Calculations on lattice diffusion of Nb in Ru with r2SCAN (remark: this method missed its lab check) yield an E_m(Nb_Ru–V_Ru) of 2.37 eV.